DFT results

Co(acac)3 adsorbed on Co/Si-terminated CoSi2(110), acac: acetylacetonate by rev-vdW-DF2 => shortest bond from adsorbate C to surface Co 2.11 Å, shortest bond from adsorbate O to surface Si 1.79 Å, shortest bond from adsorbate C to surface Si 1.95 Å, shortest bond from adsorbate O to surface Co 1.98 Å, longest C-C bond length within the adsorbate 1.52 Å, longest Co-O bond length within the adsorbate 2.03 Å